DFT results

Mg4InGaAs2N8 (Pm) by r²SCAN -> average As-site bond length (4 nearest neighbors) 1.808 angstrom
In2GaP2As (Cm) by r²SCAN -> average As-site bond length (4 nearest neighbors) 2.576 angstrom
AuAsO4 (No. 15) by r²SCAN -> average As-site bond length (4 nearest neighbors) 1.711 angstrom
GaAl3N3As (No. 8) by r²SCAN -> average As-site bond length (4 nearest neighbors) 2.281 angstrom